First-principles data

With HSE06 on r2SCAN+rVV10 geometries, we obtain for a free-standing (011) slab of polar orthorhombic (Pca21) HfO2 with 6 cation layers (c-axis polarization, 37 Å² cell, 3 H2O added to each surface, 1 H⁺ relocated from the positively poled to the negatively poled surface) (remark: not checked against measurements; some molecules are loosely bound and turn easily; sensitive to the arrangement of H) a difference in vacuum energy level, positively poled face minus negatively poled face of -0.14 eV and an IE shift vs. bare film (from bulk Ev, avg. of both faces) of -0.04 eV.
With PBEsol on r2SCAN+rVV10 geometries, we obtain for a free-standing (011) slab of polar orthorhombic (Pca21) Hf0.5Zr0.5O2 with 8 cation layers (polar axis: c, cation order: alternating Hf/Zr planes, cell: 1×2 (75 Å²), adsorbates per cell: 3 OH⁻ (positive face) and 3 H⁺ (negative face)) (remark: not checked against measurements; it may have no barrier to the lower form; sensitive to the arrangement of H; only metastable) a difference in vacuum energy level, positively poled face minus negatively poled face of 0.04 eV.
Calculations on a free-standing (011) slab of polar orthorhombic (Pca21) ZrO2 with 8 cation layers (P ∥ c, 2 × (O → 2 F) per face, 38 Å² cell) with PBEsol on r2SCAN+rVV10 geometries (remark: not checked against measurements; it may have no barrier to the lower form; only metastable) yield a difference in vacuum energy level, positively poled face minus negatively poled face of -1.30 eV.
With r2SCAN on r2SCAN+rVV10 geometries, we obtain for an unsupported w-GaN(0001) film (P6_3mc, 6 cation layers) (cell: 2×2, cell area: 35 Å², adsorbates per cell: 3 × (Cl⁻ on positive face + H⁺ on negative face)) (remark: not checked against measurements; sensitive to the arrangement of H) a difference in vacuum energy level, positively poled face minus negatively poled face of 3.74 eV.
Calculations on an unsupported w-ZnO(0001) film (P6_3mc, 4 cation layers) (cell: 2×2, cell area: 36 Å², adsorbates per cell: 2 × (F⁻ on positive face + H⁺ on negative face)) with PBEsol on r2SCAN+rVV10 geometries (remark: not checked against measurements; sensitive to the arrangement of H) yield a difference in vacuum energy level, positively poled face minus negatively poled face of 1.94 eV.
With LDA on r2SCAN+rVV10 geometries, we obtain for an unsupported w-AlN(0001) film (P6_3mc, 7 cation layers) (without adsorbed species) (remark: not checked against measurements; unsure, as the film's gap is nearly or fully closed in r2SCAN+rVV10; it may have no barrier to the lower form; only metastable) a difference in vacuum energy level, positively poled face minus negatively poled face of -2.41 eV.